First-principles data

At the HSE06 level, the C-S pair (C_O–S_O) in beta-gallia (charge +1, spin 1/2, on the O site with 3 Ga at a mean 1.91 Å and the O site with 3 Ga at a mean 1.91 Å, about C1 symmetry, nucleus: Ga with 5 O at 1.92 to 2.09 Å and 1 S at 2.35 Å, 3.32 Å from the atom with the most spin) (remark: this charge is never the stable one; the isotropic part lacks core polarization) shows a gallium-69 hyperfine parameter along the principal axis of weakest coupling of 45.3 MHz, an intermediate-magnitude principal value of the ⁶⁹Ga hyperfine tensor of 45.4 MHz and a gallium-69 hyperfine parameter along the principal axis of strongest coupling of 55.3 MHz.
At the HSE06 level, the Li-O pair (Li_Ga–O_N) in gallium mononitride (GaN) (charge 0, spin 1/2, about Cs symmetry, nucleus: Ga with 4 N at 1.92 to 1.96 Å, 1.94 Å from the atom with the most spin, mean of 2 alike) (remark: the isotropic part lacks core polarization) shows a gallium-69 hyperfine parameter along the principal axis of weakest coupling of -92.4 MHz, an intermediate-magnitude principal value of the ⁶⁹Ga hyperfine tensor of -93.6 MHz and a gallium-69 hyperfine parameter along the principal axis of strongest coupling of -94.0 MHz.